PET-OMAD-S (machine-learned potential) run on orthorhombic WMoO6 [Imma, no. 74], +1.8% shear deformation between [010] and [001] finished: strain-induced change in total energy = 0.724 meV per atom, shear stress τ = 0.909 GPa
PET-OMat-S+D3(BJ) (machine-learned potential) run on trigonal WMoSe3Te [P3m1, no. 156], ε = -2.25% along [1-100], all other strain components zero finished: strain-induced change in total energy = 5.898 meV per atom, longitudinal stress in uniaxial tension (+) or compression (−) = -4.083 GPa
DFT (PBE) run on Ge2ZrTiO8 [P2], +1.5% biaxial strain in the (001) plane, other dimensions held finished: strain-induced change in total energy = 5.581 meV per atom, mean biaxial stress (tension positive) = 5.065 GPa
PBE+D3(BJ) run on hexagonal Ga2TeSe [P63mc, no. 186], +3% equibiaxial strain in (0001), other strain components zero finished: strain-induced change in total energy = 13.26 meV per atom, mean biaxial stress (tension positive) = 2.565 GPa
MACE-MPA-0 (machine-learned potential) run on rock-salt magnesium sulphide [Fm-3m, no. 225], +3% equibiaxial strain in (001), other strain components zero finished: strain-induced change in total energy = 15.79 meV per atom, mean biaxial stress (tension positive) = 4.398 GPa
MACE-MPA-0 (machine-learned potential) run on hexagonal Nb5MoN6 [P-6m2, no. 187], ε_biax = +1.6% in the (0001) plane finished: strain-induced change in total energy = 12.74 meV per atom, mean biaxial stress (tension positive) = 11.57 GPa
MACE-MPA-0 (machine-learned potential) run on monoclinic PdNi3SiGe3 [Pm, no. 6], +2.4% strain applied along the [100] axis finished: strain-induced change in total energy = 2.407 meV per atom, longitudinal stress in uniaxial tension (+) or compression (−) = 2.260 GPa
PET-OMat-S+D3(BJ) (machine-learned potential) run on CdCl2 [R-3m], +1.5% biaxial strain in the (0001) plane, other dimensions held finished: strain-induced change in total energy = 2.528 meV per atom, mean biaxial stress (tension positive) = 1.035 GPa
PET-MAD-S 1.6 (machine-learned potential) run on orthorhombic Ni2CuSn [Ama2, no. 40], ε_biax = +2.4% in the (001) plane finished: strain-induced change in total energy = 11.98 meV per atom, mean biaxial stress (tension positive) = 6.059 GPa
DFT (PBE) run on monoclinic Ti3Se2O4 [C2, no. 5], ε_biax = +1.5% in the (001) plane finished: strain-induced change in total energy = 1.353 meV per atom, mean biaxial stress (tension positive) = 0.615 GPa
PET-OMAD-S (machine-learned potential) run on tetragonal ZrNbCN [P4mm, no. 99], ε_biax = +1.5% in the (001) plane finished: strain-induced change in total energy = 9.317 meV per atom, mean biaxial stress (tension positive) = 8.383 GPa
revPBE+D3(BJ) run on AlCl3 [C2/m], +2% biaxial strain in the (001) plane, other dimensions held finished: strain-induced change in total energy = 5.398 meV per atom, mean biaxial stress (tension positive) = 1.935 GPa
DFT-LDA run on monoclinic ZrTi3O8 [Cm, no. 8], ε_biax = +0.8% in the (100) plane finished: strain-induced change in total energy = 1.351 meV per atom, mean biaxial stress (tension positive) = 2.170 GPa
SevenNet-0+D3(BJ) (machine-learned potential) run on trigonal tellurium, +0.5% strain applied along the [1-100] axis (remark: doubtful: this method may have relaxed the cell to another structure than the given one) finished: strain-induced change in total energy = 0.016 meV per atom, longitudinal stress in uniaxial tension (+) or compression (−) = 0.043 GPa
MACE-MPA-0+D3(BJ) (machine-learned potential) run on hexagonal MoSSe [P-6m2, no. 187], ε_biax = -0.8% in the (0001) plane finished: strain-induced change in total energy = 2.186 meV per atom, mean biaxial stress (tension positive) = -2.350 GPa
r2SCAN meta-GGA run on tetragonal PNbS4 [I-4, no. 82], ε_biax = +1% in the (001) plane finished: strain-induced change in total energy = 0.188 meV per atom, mean biaxial stress (tension positive) = 0.116 GPa
SevenNet-0+D3(BJ) (machine-learned potential) run on orthorhombic MgInAlO4 [Imma, no. 74], -2% strain applied along the [001] axis finished: strain-induced change in total energy = 1.852 meV per atom, longitudinal stress in uniaxial tension (+) or compression (−) = -2.544 GPa
PET-MAD-S 1.6 (machine-learned potential) run on orthorhombic CuBiO2 [Immm, no. 71], -2.25% equibiaxial strain in (010), other strain components zero finished: strain-induced change in total energy = 10.79 meV per atom, mean biaxial stress (tension positive) = -5.016 GPa
DFT (PBEsol) run on rhombohedral Pb5SeTe4 [R-3m, no. 166], ε = -4.5% along [11-20], all other strain components zero finished: strain-induced change in total energy = 18.53 meV per atom, longitudinal stress in uniaxial tension (+) or compression (−) = -4.240 GPa
EAM (force field) run on Mo2CuNiAl8 [P4/mmm], -1.2% biaxial strain in the (100) plane finished: strain-induced change in total energy = 0.163 meV per atom, mean biaxial stress (tension positive) = -0.153 GPa
PET-OMat-S (machine-learned potential) run on monoclinic Pt2Ni2GeSi3 [Pm, no. 6], ε_biax = +1% in the (010) plane finished: strain-induced change in total energy = 1.283 meV per atom, mean biaxial stress (tension positive) = 1.460 GPa
EAM (force field) run on orthorhombic CoAg3 [Pmm2, no. 25], -3% strain applied along the [100] axis finished: strain-induced change in total energy = 6.611 meV per atom, longitudinal stress in uniaxial tension (+) or compression (−) = -4.715 GPa
PET-MAD-S 1.6 (machine-learned potential) run on tetragonal TaNbS8 [P422, no. 89], +1.2% shear deformation between [100] and [001] finished: strain-induced change in total energy = 0.394 meV per atom, shear stress τ = 0.555 GPa
r2SCAN meta-GGA run on tetragonal MgTaNbO6 [P-421m, no. 113], -2.4% strain applied along the [001] axis finished: strain-induced change in total energy = 7.150 meV per atom, longitudinal stress in uniaxial tension (+) or compression (−) = -8.496 GPa
PET-OMat-S (machine-learned potential) run on monoclinic ZrTi7N8 [C2/m, no. 12], ε_biax = -1% in the (001) plane finished: strain-induced change in total energy = 2.954 meV per atom, mean biaxial stress (tension positive) = -4.782 GPa
DFT (PBE) run on SnPtSe2S2, freestanding sheet, +1.5% equibiaxial in-plane strain finished: strain-induced change in total energy = 5.147 meV per atom, avg. in-plane σ2D (tension > 0) = 1.333 N/m
PET-OMat-S (machine-learned potential) run on HfZr2NbO8 [P-4m2], -1.5% biaxial strain in the (110) plane finished: strain-induced change in total energy = 5.833 meV per atom, mean biaxial stress (tension positive) = -5.743 GPa
PET-OMat-S (machine-learned potential) run on trigonal Al2AsSb [P3m1, no. 156], ε_biax = -3% in the (0001) plane finished: strain-induced change in total energy = 19.97 meV per atom, mean biaxial stress (tension positive) = -4.131 GPa
DFT-LDA run on monoclinic Bi2Sb4Se2Te7 [C2/m, no. 12], +0.8% strain applied along the [010] axis finished: strain-induced change in total energy = 0.331 meV per atom, longitudinal stress in uniaxial tension (+) or compression (−) = 0.437 GPa
DFT-LDA run on trigonal InGaAl2P4 [P3m1, no. 156], ε_biax = +3% in the (0001) plane finished: strain-induced change in total energy = 20.26 meV per atom, mean biaxial stress (tension positive) = 4.856 GPa
r2SCAN meta-GGA run on orthorhombic AuSi2N3 [Cmc21, no. 36], ε_biax = +2.4% in the (100) plane finished: strain-induced change in total energy = 13.70 meV per atom, mean biaxial stress (tension positive) = 8.373 GPa
DFT (PBE) run on tetragonal Al4As3PO16 [I-4, no. 82], ε = +3% along [001], all other strain components zero finished: strain-induced change in total energy = 2.124 meV per atom, longitudinal stress in uniaxial tension (+) or compression (−) = 1.714 GPa